DFT results

| compound | symmetry | system | theory | remark | result |
|---|---|---|---|---|---|
| bixbyite In₂O₃ | - | Nᵢ, net charge +3 e | r2SCAN meta-GGA | - | average Bader charge of 2 O atoms 3.7 Å from the defect center -1.27 e; Bader atomic charge at a single O site (distance to defect centre: 3.8 Å) -1.27 e; average Bader charge of 2 O atoms 4.0 Å from the defect center -1.27 e |
| monoclinic HfO₂(1̄11) hydroxylated to 2.3 bridged and 2.3 terminal OH groups/nm² | - | surface O atom (bonded to Hf, and to Si of the adsorbate; accepting an H bond from O; level with the adsorbate-free surface's top heavy atom) beside the adsorbed product of the step O-H* + Si(OEt)4 → O-Si(OEt)3* + EtOH, at a coverage of 0.76/nm² | r2SCAN on r2SCAN+rVV10 geometries | the product may have lower forms | Bader atomic charge q(O) in the electronic ground state -1.47 e; q_Bader(O) with the core hole (hole charge included) -0.85 e |
| hydroxylated wurtzite ZnO(0001), with 5.6 bridging OH per nm² | - | surface O atom (bonded to H and Zn, and to In of the adsorbate; donating an H bond to O; 0.5 Å above the adsorbate-free surface's top heavy atom) beside the adsorbed product of the step O-H* + InMe3 → O-InMe2* + CH4, coverage 0.92 per nm² | r2SCAN on r2SCAN+rVV10 geometries | the slab has an unscreened polarization field; the product may have lower forms | Bader atomic charge q(O) in the electronic ground state -1.35 e; q_Bader(O) with the core hole (hole charge included) -0.85 e |
| amorphous SiO₂ bearing 4.1 silicon-bound CH₃ groups per square nanometer | - | surface O atom (bonded to 2 Si, and to Hf of the adsorbate; 1.5 Å below the adsorbate-free surface's top heavy atom; one of 2 alike) beside intact adsorbed HfCl4, at a coverage of 0.69/nm² | r2SCAN on r2SCAN+rVV10 geometries | one small patch, and a learned potential made the glass; at best metastable, as a reacted form is lower | Bader atomic charge q(O) in the electronic ground state -1.61 e; q_Bader(O) with the core hole (hole charge included) -0.93 e; range of initial-state O 1s core-level shifts among like atoms (max − min) 0.31 eV |
| bare NiAl(110) | - | O atom (in CO; bonded to C) of reacted Ni(CO)4 (split into C3NiO3 (on Al and Ni) and CO (on Ni)), coverage 1.08 per nm² | r2SCAN on r2SCAN+rVV10 geometries | other products may be lower | Bader atomic charge q(O) in the electronic ground state -1.13 e; q_Bader(O) with the core hole (hole charge included) -0.71 e; Bader electron gain ΔN of the adsorbate in response to core ionization (overestimates the transferred charge) 1.03 |
| amorphous Al2O3 with 7.2 OH per nm² | - | surface O atom (bonded to H and 2 Al; accepting an H bond from O, donating an H bond to F; 2.4 Å below the adsorbate-free surface's top heavy atom) beside reacted MoF6 (split into F5MoO (with O from the slab, with no bond to the surface) and F (on Al)), coverage 0.90 per nm² | r2SCAN on r2SCAN+rVV10 geometries | one small patch, and a learned potential made the glass; the surface is metastable, as it has a lower form; includes a rearrangement of the slab; other products may be lower | Bader atomic charge q(O) in the electronic ground state -1.56 e; q_Bader(O) with the core hole (hole charge included) -0.93 e |
| clean W(110) surface | - | O atom (in C5MoO5; bonded to C; one of 3 alike) of the adsorbed product of the step Mo(CO)6 → Mo(CO)5* + CO*, at a coverage of 0.88/nm² | r2SCAN on r2SCAN+rVV10 geometries | the product may have lower forms; a charge-transfer final state, so the main line may lie higher | q_Bader(O) with the core hole (hole charge included) -0.72 e; Bader electron gain ΔN of the adsorbate in response to core ionization (overestimates the transferred charge) 0.93 |
| InGaZnO₄ | P2/m, no. 10 | Si_Ga, Ga and Zn ordered in rows, charge +1, atom: O with 1 Si at 1.64 Å and 2 Zn at 2.04 Å, 1.6 Å from the defect | r2SCAN meta-GGA | - | ground-state q_Bader(O) -1.51 e; change in O Bader charge relative to the perfect crystal -0.21 e |
| GaN (101̄0) face with all top gallium sites singly occupied by OH and all top nitrogen sites singly occupied by hydrogen | - | surface O atom (bonded to H and Ga; accepting an H bond from N; level with the surface's top heavy atom; one of 6 alike) | r2SCAN on r2SCAN+rVV10 geometries | - | Bader atomic charge q(O) in the electronic ground state -1.28 e; q_Bader(O) with the core hole (hole charge included) -0.83 e |
| HfZrO4 | Pc | vacancy of O next to a vacancy of O, polar orthorhombic phase, Hf and Zr in alternate (001) planes, charge +2, on the O site with 2 Hf at 2.04 to 2.13 Å and 1 Zr at 2.17 Å and the O site with 2 Hf at 2.12 to 2.24 Å and 2 Zr at 2.15 to 2.26 Å | r2SCAN meta-GGA | the vacancy's electrons may be shared out unevenly | Bader atomic charge at a single O site (distance to defect centre: 3.8 Å) -1.35 e; Bader atomic charge at a single O site (distance to defect centre: 3.9 Å) -1.33 e; Bader atomic charge at a single Zr site (distance to defect centre: 3.9 Å) 2.63 e; Bader atomic charge at a single O site (distance to defect centre: 4.1 Å) -1.33 e; Bader atomic charge at a single O site (distance to defect centre: 4.6 Å) -1.32 e; Bader atomic charge at a single Zr site (distance to defect centre: 5.8 Å) 2.68 e |
| hafnon (HfSiO₄) | - | Ti_Hf, charge 0, atom: O with 1 Si at 1.63 Å, 1 Ti at 2.04 Å and 1 Hf at 2.29 Å, 2.0 Å from the defect | r2SCAN meta-GGA | - | ground-state q_Bader(O) -1.44 e; change in O Bader charge relative to the perfect crystal 0.04 e |
| TiN(111) with a complete O monolayer at the would-be N positions and 1/3 ML of H bound to O | - | O atom (bonded to Ti of the surface) of reacted N2O (split into N2 (with no bond to the surface) and O (on Ti)), at a coverage of 1.08/nm² | r2SCAN on r2SCAN+rVV10 geometries | an idealized termination; other products may be lower | Bader atomic charge q(O) in the electronic ground state -0.93 e; q_Bader(O) with the core hole (hole charge included) -0.62 e; Bader electron gain ΔN of the adsorbate in response to core ionization (overestimates the transferred charge) 0.69 |
| Cu | Fm-3m | interstitial O at the extrinsic stacking fault on (111) | r2SCAN meta-GGA | - | net atomic charge of O from Bader analysis, lowest-energy site in the fault -1.16 e; d_NN(O), lowest-energy fault site 1.955 angstrom; Q_Bader(O), far from the fault -1.17 e; shortest bond length of O in the bulk-like region away from the fault 1.963 angstrom; relaxation volume far from the fault 11.6 Å³ |
| bare Ir(111) | - | O atom (bonded to 3 Ir of the surface) of adsorbed atomic O, coverage 0.98 per nm² | r2SCAN on r2SCAN+rVV10 geometries | - | Bader atomic charge q(O) in the electronic ground state -0.78 e; q_Bader(O) with the core hole (hole charge included) -0.62 e; Bader electron gain ΔN of the adsorbate in response to core ionization (overestimates the transferred charge) 0.84 |
| Pd₂Si | P6̄2m, no. 189 | O bound to the Si vacancy, the lowest of the inequivalent Si sites, O next to 1 Si, host Si displaced off the lattice sites | r2SCAN meta-GGA | - | partial charge on oxygen from Bader analysis -1.29 e; O Bader volume 11.3 Å³ |
| hydroxylated (001) surface of anatase TiO₂ with 4.7 terminal OH groups per nm² | - | O atom (in C9H21O6Ti; bonded to 2 O) of the adsorbed product of the step O-Ti(OiPr)3* + O3 → O-Ti(OiPr)2(OCMe2-OOOH)* (earlier: Ti(OiPr)4 binds at O-H and loses OiPr as iPrOH), at a coverage of 0.78/nm² | r2SCAN on r2SCAN+rVV10 geometries | the real surface's full reconstruction is left out; the product may have lower forms | Bader atomic charge q(O) in the electronic ground state -0.06 e |
| Mo(110) with half a monolayer of O adsorbed at three-fold hollows in a (2×1) pattern | - | O atom (in O4Ru; bonded to Ru) of reacted RuO4 (split into O3Ru (on Mo) and O (on Mo)), at a coverage of 0.89/nm² | r2SCAN on r2SCAN+rVV10 geometries | other products may be lower | Bader atomic charge q(O) in the electronic ground state -0.57 e; q_Bader(O) with the core hole (hole charge included) -0.48 e; Bader electron gain ΔN of the adsorbate in response to core ionization (overestimates the transferred charge) 0.97 |
| tetragonal SrTiO₃ | I4/mcm, no. 140 | Zn_Ti, charge -2, atom: O with 1 Ti at 1.83 Å, 1 Zn at 2.05 Å and 4 Sr at 2.59 to 2.88 Å, 2.0 Å from the defect | r2SCAN meta-GGA | - | ground-state q_Bader(O) -1.29 e; change in O Bader charge relative to the perfect crystal 0.02 e |
| Pt | Fm3̄m, no. 225 | bound vacancy–oxygen pair, oxygen with 3 Pt in its first coordination shell | r2SCAN meta-GGA | run without spin, though r2SCAN would give the crystal moments | partial charge on oxygen from Bader analysis -0.71 e; O Bader volume 9.2 Å³ |
| hexagonal La₂O₃ | P3̄m1, no. 164 | C_La, defect charge +1, O site with CN = 4, host d(O–La) = 2.37–2.45 Å | r2SCAN meta-GGA | - | Bader atomic charge at a single O site (distance to defect centre: 1.3 Å) -1.34 e; average Bader charge of 3 O atoms 2.0 Å from the defect center -1.31 e; average Bader charge of 3 La atoms 2.5 Å from the defect center 2.09 e; average Bader charge of 3 O atoms 3.6 Å from the defect center -1.41 e; Bader atomic charge at a single O site (distance to defect centre: 3.8 Å) -1.37 e; Bader atomic charge at a single La site (distance to defect centre: 3.9 Å) 2.08 e |
| metal-insulator-metal stack (amorphous Al₂O₃, TaN(001) electrodes, O excess of 4.8 atoms/nm²) | - | O atom (bonded to 2 Al at 1.72 to 1.74 Å with an angle of 123°; 4.3 Å into the amorphous Al2O3 from the electrode's outer plane) in a stack | r2SCAN meta-GGA | one small model of the interface; the stack has a lower, rebuilt form | net atomic charge of O from Bader analysis of the ground state -1.68 e; number of electrons gained by the core-ionized atom in bands within ~1 eV of E_F 0.00 |
| bare Si(100) slab with p(2×2) dimer buckling | - | O atom (in C5MoO5; bonded to C, and to Si of the surface) of reacted Mo(CO)6 (split into C5MoO5 (on Si) and CO (on Si)), at a coverage of 0.85/nm² | r2SCAN on r2SCAN+rVV10 geometries | other products may be lower | Bader atomic charge q(O) in the electronic ground state -1.36 e; q_Bader(O) with the core hole (hole charge included) -0.84 e; Bader electron gain ΔN of the adsorbate in response to core ionization (overestimates the transferred charge) 0.27 |
| monoclinic ZrO₂ | P2₁/c, no. 14 | Oᵢ–Oᵢ complex, net charge -2 e | r2SCAN meta-GGA | - | average Bader charge of 2 O atoms 0.7 Å from the defect center -0.69 e; average Bader charge of 2 O atoms 2.3 Å from the defect center -1.28 e; average Bader charge of 3 Zr atoms 2.3 Å from the defect center 2.64 e; average Bader charge of 2 O atoms 2.6 Å from the defect center -1.29 e; Bader atomic charge at a single O site (distance to defect centre: 2.8 Å) -1.30 e; Bader atomic charge at a single Zr site (distance to defect centre: 2.9 Å) 2.64 e |